| Formula | System | Method | Remark | Result |
|---|---|---|---|---|
| N_O in amorphous In-Zn oxide (In:Zn = 1:2) | O site, originally CN = 4 with r(Zn–O) = 1.95, 1.98 Å and r(In–O) = 2.17, 2.28 Å | HSE06 hybrid DFT | a learned potential made the glass; not checked against measurements, and a related check on crystals missed; a single hole may be bound too weakly; one site in one model | transition level below conduction band (+1/0) 0.60 eV; transition level below conduction band (0/-1) 0.14 eV; transition level above valence band (+1/0) 1.43 eV; transition level above valence band (0/-1) 1.89 eV |
| Co on N's site in free-standing monolayer h-BN | - | r2SCAN+rVV10 | the conduction band edge is a weakly bound state; such values missed their lab check | transition level below conduction band (+1/0) 4.71 eV; transition level below conduction band (0/-1) 0.95 eV |
| O interstitial in amorphous InGaZnO4 | at a site where it rests at charge 0 as a peroxide ion, with O bonded to Zn at 2.05 Å, Ga at 2.07 Å, and O bonded to Ga at 1.95 Å, Zn at 2.10 Å, In at 2.28 Å | DD-PBE0 | a learned potential made the glass; not checked against measurements, and a related check on crystals missed; a single hole may be bound too weakly; one site in one model | transition level below conduction band (0/-1) 1.51 eV; transition level below conduction band (-1/-2) 1.58 eV; transition level above valence band (0/-1) 1.79 eV; transition level above valence band (-1/-2) 1.71 eV |
| N_O in amorphous Ga-Zn oxide (Ga:Zn = 1:1) | O site, first coordination shell in the undefected structure: 2 Ga (1.83, 1.88 Å) + 1 Zn (1.99 Å) | HSE06 hybrid DFT | a learned potential made the glass; not checked against measurements, and a related check on crystals missed; the RPA puts such levels lower in energy; one site in one model | transition level below conduction band (+1/-1) 1.29 eV |
| O interstitial in amorphous In-Ga-Zn-O (In:Ga:Zn = 4:1:1) | site-averaged | r2SCAN meta-GGA | a learned potential made the glass; not checked against measurements, and a related check on crystals missed; the RPA puts such levels lower in energy | transition level below conduction band (0/-2) 0.57 eV |
| F_O in amorphous In-Zn oxide (In:Zn = 1:5) | in place of an O atom that was bonded to four Zn atoms at 1.95, 1.96, 1.96 and 2.01 Å | HISS | a learned potential made the glass; not checked against measurements; one site in one model; includes a lasting rearrangement of the glass | transition level below conduction band (+1/-1) -1.18 eV |
| F on O's site in amorphous In-Ga oxide (In:Ga = 2:1) | at an O site originally bonded to In at 2.08 Å, In at 2.14 Å, In at 2.15 Å, In at 2.40 Å | HISS | a learned potential made the glass; not checked against measurements; one site in one model | transition level below conduction band (+1/-1) -1.18 eV |
| N_O in amorphous Ga-Zn oxide (Ga:Zn = 1:5) | in place of an O atom that was bonded to four Zn atoms at 1.93, 1.95, 1.95 and 2.02 Å | HSE06 (relaxed in HSE06) | a learned potential made the glass; not checked against measurements, and a related check on crystals missed; the RPA puts such levels lower in energy; one site in one model | transition level below conduction band (+1/-1) 1.32 eV |
| H interstitial in amorphous In-Ga-Zn-O (In:Ga:Zn = 5:1:6) | 162-atom supercell, sample 5 | DD-PBE0 | a learned potential made the glass; not checked against measurements | transition level below conduction band (+1/-1, between each charge's most stable site, counting only the hydride at -1) -0.51 eV; transition level below conduction band (+1/-1, between each charge's most stable site) -0.27 eV |
| interstitial O in amorphous In-Ga-Zn oxide (In:Ga:Zn = 3:1:2) | mean over sites | HISS | a learned potential made the glass; not checked against measurements, and a related check on crystals missed | transition level below conduction band (0/-2) 1.12 eV; transition level above valence band (0/-2) 1.98 eV |
| O interstitial in amorphous In-Ga-Zn-O (In:Ga:Zn = 1:2:1) | at a site where it rests at charge 0 as a peroxide ion, with O bonded to Zn at 2.08 Å, Ga at 2.17 Å, In at 2.22 Å, and O bonded to Ga at 2.12 Å, In at 2.18 Å | HSE06 (relaxed in HSE06) | a learned potential made the glass; not checked against measurements, and a related check on crystals missed; the RPA puts such levels lower in energy; one site in one model | transition level below conduction band (0/-2) 1.30 eV |
| oxygen vacancy in amorphous indium–zinc oxide (In:Zn atomic ratio 2:1) | 168-atom supercell, sample 3 | HSE06 (relaxed in HSE06) | a learned potential made the glass; not checked against measurements; the RPA puts such levels lower in energy; corrected for the glass's own relaxation | transition level below conduction band (+2/0, between each charge's most stable site) -0.38 eV |